Calculated properties

crystal	symmetry	case	method	remark	result
N_O in a-Ga2O3	-	charge -1, as a nitride ion, with N bonded to Ga at 1.91 Å, Ga at 1.93 Å, Ga at 2.02 Å, Ga at 2.23 Å	DFT (r2SCAN)	a learned potential made the glass	highest harmonic wavenumber of the defect's atoms, with the host held 735 cm-1; Bader charge of that N -1.60 e
bare Co(0001)	-	Cl atom (bonded to 3 Co of the surface; one of 2 alike) of the adsorbed product of the step MoCl4* → MoCl3* + Cl* (earlier: MoCl5 dissociates at its bond to Cl), coverage 1.19 per nm²	r2SCAN+rVV10	the product may have lower forms	shortest bond length Cl-Co (to the surface) 2.33 Å; longest bond length Cl-Co (to the surface) 2.35 Å; height above the adsorbate-free surface's top heavy atom 1.9 Å
amorphous indium zinc oxide with an atomic In:Zn ratio of 1:5	-	Zn atom (bonded to 4 O; 2.25 Å from the defect) at an O vacancy (charge +2; the missing O was bonded to 4 Zn; nearest metals Zn at 1.9 Å, Zn at 2.3 Å, Zn at 2.3 Å, Zn at 2.6 Å and Zn at 3.1 Å)	DFT (r2SCAN)	not checked against measurements; a learned potential made the glass; without the cell's charged background, about 0.2 eV higher per unit of positive charge; with the core hole its sign may differ	initial-state Zn 1s binding-energy shift (relative to its element's mean in the defect-free film) -0.19 eV; initial-state Zn 1s binding-energy shift (relative to the same atom without the defect) 0.13 eV
the gas-phase dissociative ionization e⁻ + Si2H5(NiPr2) → SiH2(NiPr2)⁺ + SiH3 + 2 e⁻	-	parent molecule: (diisopropylamino)disilane	PBE0-D3(BJ)//ωB97X-D3(BJ)	not checked against measurements	thermochemical threshold energy at 0 K 9.11 eV
gaseous GaMe(OH)2	-	-	PBE0-D3(BJ)	-	Ga-C distance (centre to ligand) 1.934 Å; shortest Ga-O distance (centre to ligand) 1.775 Å; longest Ga-O distance (centre to ligand) 1.785 Å; intrinsic atomic orbital charge on the central Ga 1.17 e; Bader charge on the central Ga 1.65 e
gaseous Ru(SiH3)(acac)(CO)2	-	acac: acetylacetonate	ωB97X-D3(BJ)	-	dipole moment 3.97 D
wurtzite GaN with Li on 4.17% of the cation sites and Si on 8.33% of the cation sites	-	stress-free, one quasi-random Ga42Si4Li2N48 cell	DFT (LDA)	not checked against measurements	electromechanical coupling kt² 1.8 %
parallel-stacked bilayer WSi2N4 (AbBcBbA BcCaCcB)	-	site letters run upward, anions uppercase, doped between two symmetric gate electrodes, Fermi statistics at 300 K, nuclei fixed, step = V_above − V_below with each vacuum potential extrapolated to mid-height between the outermost atoms	DFT (LDA)	the same calculation in r2SCAN+rVV10 missed its lab check	electrostatic potential step with 3×10¹³ electrons per cm² -9.4 mV
unpassivated, adsorbate-free Si(001) surface, 2×1	-	reaction Si3H8(g) → SiH(SiH3)2* + H* (dissociative adsorption) at neighbouring atoms of two dimers in one row (bare Si and bare Si), 2.36 nm² slab cell	transition-state theory on RPBE//r2SCAN+rVV10	r2SCAN+rVV10 missed its lab check on barriers; a barrierless path may exist; a state with two lone dangling bonds may have a lower, spin-polarized form	log10 of the rate of crossing the barrier in s⁻¹ (from the gas at 1 Torr, per free site, 400 °C) -2.3; log10 of the rate of crossing the barrier in s⁻¹ (from the gas at 1 Torr, per free site, 600 °C) -1.5; log10 of the rate of crossing the barrier in s⁻¹ (from the gas at 1 Torr, per free site, 800 °C) -1.0; log10 of the rate of crossing the barrier in s⁻¹ (from the gas at 1 Torr, per free site, 1000 °C) -0.6
methylated amorphous SiO2 with 2.8 Si-CH3/nm² and 1.4 OH/nm² (model of SiOCH)	-	tricarbonyl(trimethylenemethane)ruthenium adsorbed on a full inhibitor layer of octylphosphonic acid (bound by OctPO3H2 + OH* → PC8H18O3* + H2O; 0.7 per nm²), 1.45 nm² slab cell, gas phase at 10 Pa	transition-state theory on optB88-vdW//r2SCAN+rVV10	not checked against measurements; one patch of a glass that a learned potential made; the slab may have a lower form; with estimated vibrations	log10 of the equilibrium fractional coverage by the intact molecule, ignoring reactions (250 °C) -6.0
ZnSe	F-43m	shear displacement of 1/2[1-10] across the (111) slip plane, glide-type plane, not shuffle	DFT (r2SCAN)	-	slip vector length 4.007 Å
a-Si3N4 with 4.3 NH2/nm² and 4.3 NH/nm²	-	reaction [C2H2N3]* + MoO2Cl2 → Cl* + [C2H2N3]MoO2Cl at a full inhibitor layer of 1,2,4-triazole (bound by triazole + NH2* → C2H2N3* + NH3; 3.4 per nm²), less one molecule per cell,, lateral cell area: 1.16 nm²	ωB97M-V//r2SCAN+rVV10	not checked against measurements; its edge-sharing tetrahedra may be unusually reactive; one patch of a glass that a learned potential made; the slab has a lower form	transition-state energy (relative to the separated reactants) 1.37 eV; activation barrier (from the adsorbed state) 2.94 eV; reaction energy (from the separated reactants to the adsorbed products) -0.44 eV; reaction energy (from the separated reactants to the separated products) 0.40 eV
gas-phase reaction InCp + NH3 → In(NH2) + CpH	-	-	ωB97M(2)//PBE0-D3(BJ)	not checked against measurements	reaction enthalpy at 298 K 123.0 kJ/mol
Mo(110)-(2×1) with 0.5 ML of O in threefold hollow sites	-	surface Mo atom (bonded to 2 O and 10 Mo; 1.1 Å below the surface's top heavy atom; one of 8 alike)	r2SCAN ΔSCF on r2SCAN+rVV10 geometries	-	core-level Mo 3d5/2 binding energy (from the Fermi level, calibrated to one measured line) 228.29 eV; core-level Mo 3d5/2 binding-energy shift (relative to the substrate's own line) 0.39 eV; initial-state part of the Mo 3d5/2 shift (relative to the substrate's own line) 0.44 eV; final-state (screening) part of the Mo 3d5/2 shift (relative to the substrate's own line) -0.05 eV
the gas-phase reaction RuCp2 + SiCl(OSiH3)3 → RuCpCl + Si(OSiH3)3(cyclo[CHCHCHCHCH])	-	second reactant: a molecular model of a chloride; surface modeled: silica	ωB97X-D3(BJ)	-	Ru-Cl distance (new bond in the first product) 2.25 Å; Ru-Cl Mayer bond order (new bond in the first product) 0.89; Hirshfeld charge on the Ru in the first product 0.32 e; Si-C distance (new bond in the second product) 1.87 Å; Si-C Mayer bond order (new bond in the second product) 0.98; Hirshfeld charge on the Si at the reaction site in the second product 0.56 e
the gas-phase dissociative electron attachment e⁻ + Pt(CO)4 → Pt(CO)3⁻ + CO	-	-	PBE0-D3(BJ)//ωB97X-D3(BJ)	not checked against measurements	thermochemical threshold energy at 0 K -0.69 eV
CH3CH(CH3)O overlayer on the Al-terminated (110) face of γ-TiAl	-	simulation cell of 1.37 nm² in the surface plane	RPBE//rev-vdW-DF2	not checked against measurements; the surface itself rearranges	mean formation energy per adsorbate (5.1 per nm², against CH4(g), H2O(g) and H2(g)) 2.57 eV; mean formation energy per adsorbate (5.8 per nm², against CH4(g), H2O(g) and H2(g)) 2.87 eV
OH on θ-TaN(0001), clean Ta-terminated slab	-	associative (non-dissociative) adsorption at 1.12 nm⁻²	r2SCAN+rVV10	the surface is metastable, as it has a lower form; at best metastable, as a reacted form is lower in r2SCAN+rVV10	deformation energy of the surface 0.07 eV; deformation energy of the adsorbate 0.01 eV; interaction energy of the deformed adsorbate and surface -5.78 eV; nonlocal dispersion term of the adsorption energy -0.15 eV; zero-point energy change on adsorption 0.14 eV; highest harmonic wavenumber of the adsorbate 3785 cm-1
a-InGaZnO (In:Ga:Zn = 2:2:1)	-	O atom (bonded to 1 In, 1 Ga and 1 Zn at 1.80 to 2.11 Å), pristine structure from quench run 2	HSE06 on r2SCAN geometries	such values missed their lab check; a learned potential made the glass	quadrupole coupling C_Q of ¹⁷O 6.15 MHz
Pca2₁ HfO2 with 6.25% Ce on the cation sites	-	(111) film, +1% biaxial strain, one Hf30Ce2O64 SQS	r2SCAN+rVV10	not checked against measurements	mean static permittivity (at fixed strain) 23.1; static permittivity normal to the film (at fixed strain) 22.4; mean optical permittivity 4.87; static permittivity along the long axis a (at fixed strain) 20.3; static permittivity along b (at fixed strain) 25.1; static permittivity along the polar axis c (at fixed strain) 24.0
amorphous Al2O3 with 7.2 OH per nm²	-	reaction Ru(chd)(CO)3 → Ru(chd)(CO)2* + CO (Ru(chd)(CO)3 = tricarbonyl(1,3-cyclohexadiene)ruthenium), 1.11 nm² cell, gas at 10 Pa	transition-state theory on r2SCAN+rVV10	this method missed its lab check on sticking probabilities; one patch of a glass that a learned potential made; other bonds change too; the slab has a lower form	log10 of the net rate per site in s⁻¹, ignoring competing reactions (150 °C) -8.5; log10 of the net rate per site in s⁻¹, ignoring competing reactions (250 °C) -7.1; log10 of the net rate per site in s⁻¹, ignoring competing reactions (350 °C) -6.1; log10 of the net rate per site in s⁻¹, ignoring competing reactions (450 °C) -5.3
AlN	-	nearest-neighbor B_{Al}–H_{i} pair, charge state -1	DFT (r2SCAN)	such values missed their lab check	initial-state N 1s binding-energy shift from the perfect crystal (mean over 2 atoms 5.6 Å from the defect's centre) -0.53 eV
amorphous InGaZnO4 of low density (5.24 g/cm³)	-	O atom (bonded to 2 In and 2 Zn at 2.05 to 2.23 Å), defect-free, quenched sample 7	DFT (r2SCAN)	such values missed their lab check; a learned potential made the glass	quadrupole coupling C_Q of ¹⁷O 6.05 MHz; field-gradient asymmetry η 0.44
clean C54-TiSi2(001)	-	tetrakis(dimethylamido)hafnium adsorbed on a full inhibitor layer of butanal (bound by butanal → C4H7O* + H*; 3.8 per nm²), less one molecule per cell,, lateral cell area: 1.57 nm²	r2SCAN+rVV10	not checked against measurements; the inhibitors move aside, over an unknown barrier; the slab has a lower form	molecular adsorption energy (negative if bound) -1.02 eV
1L-BN on polar 1L-In2Te3 (α-In2Se3 type)	-	√3×√3 on 1×1 cells, rotated by 30°, the polar layer strained to fit, the polar layer's dipole away from BN, which lies on its sixfold side	HSE06-D3(BJ) on r2SCAN+rVV10 geometries	not checked against measurements	electrostatic potential step (vacuum above minus below) -0.835 V
the gas-phase reaction AlF3(NCMe) → AlF3 + MeCN	-	NCMe: acetonitrile	CCSD(T)//PBE0-D3(BJ)	-	bond dissociation enthalpy at 298 K 127.5 kJ/mol
solid Si3O2Cl8 (SMILES Cl[Si](Cl)(Cl)O[Si](Cl)(Cl)O[Si](Cl)(Cl)Cl)	-	4 formula units per primitive unit cell of the Pnma molecular crystal	r2SCAN-D4//rev-vdW-DF2	the same calculation in rev-vdW-DF2 missed its lab check on differences between like compounds	static sublimation energy (no vibrations) 86.0 kJ/mol; sublimation enthalpy at 298 K 81.1 kJ/mol; D4 dispersion part of the static sublimation energy 61.2 kJ/mol
3C-SiC	F-43m	Zn on C's site	DFT (r2SCAN)	the spin is unsure	unpaired electrons (charge +4) 0.0; unpaired electrons (charge +3) 1; local moment on the Zn atom (charge +3, in its PAW sphere) 0.18 μB
NiSi2	-	B step (close-packed, with a triangular microfacet) on the (111) surface, fluorite structure, unreconstructed, terrace ending in a whole Si-Ni-Si layer, one layer high, from the vicinal (110) surface with terraces 4.4 Å wide, third lowest-energy edge termination in PBEsol at midway chemical potentials, whose least coordinated atom is Si with 3 neighbours, with 1 more Si atom per period than the crystal and its terraces would have	LDA on rescaled PBEsol geometries	the same calculation in r2SCAN+rVV10 missed its lab check	step formation energy per period (chemical potentials midway between the pure elements' limits) 1512 meV; step formation energy per length (chemical potentials midway between the pure elements' limits) 398.7 meV/Å; step formation energy per period (Ni-rich, at pure Ni's chemical potential) 1857 meV; step formation energy per period (Si-rich, at pure Si's chemical potential) 1167 meV
HfO2:Ti (18.8 cat%) in the monoclinic P21/c phase	-	0 GPa, Hf26Ti6O64 quasirandom supercell, single configuration	hybrid DFT (HSE06)	not checked against measurements	shortest edge of the pseudocubic cell 5.074 Å; middle edge of the pseudocubic cell 5.117 Å; longest edge of the pseudocubic cell 5.280 Å
bare Cu(111)	-	reaction Hf(NEtMe)4 → C12H31HfN4* + H* (by C-H scission; Hf(NEtMe)4 = tetrakis(ethylmethylamido)hafnium) at a full inhibitor layer of acetylacetone (enol) (bound by Hacac → C5H7O2* + ½ H2; 2.7 per nm²), less one molecule per cell,, 1.48 nm² cell, gas at 10 Pa	transition-state theory on rev-vdW-DF2//r2SCAN+rVV10	not checked against measurements; a product has no bond to the surface, and might desorb; assumes that the H is carried off; from a constrained structure, not a true saddle; the inhibitors move aside, over an unknown barrier; with estimated vibrations	log10 of the net rate per site in s⁻¹, ignoring competing reactions (150 °C) -5.1; log10 of the net rate per site in s⁻¹, ignoring competing reactions (250 °C) -4.9; log10 of the net rate per site in s⁻¹, ignoring competing reactions (350 °C) -4.8
wurtzite AlN with germanium substituted on 18.8% of cation sites and a compensating cation-vacancy concentration of 6.25% of cation sites	-	0 GPa, Al36Ge9N48 quasirandom supercell, single configuration	r2SCAN+rVV10	this method missed its lab check	electromechanical coupling kt² 6.6 %